DFT results

Q: What does rev-vdW-DF2 give for Rh(hfac)(CO)2 adsorbed on Rh(111) precovered with 5.7 CO per nm² (1.57 nm² cell, hfac: hexafluoroacetylacetonate)?
A: The minimum Rh-Rh bond length between adsorbate and surface is 2.47 Å, the d(C_ads–Rh_surf), shortest is 2.00 Å, the maximum Rh–C bond distance in the adsorbate is 2.02 Å, the maximum C–O bond distance in the adsorbate is 1.34 Å, the maximum Rh–O bond distance in the adsorbate is 2.12 Å and the longest C-C bond length in the adsorbate is 1.54 Å.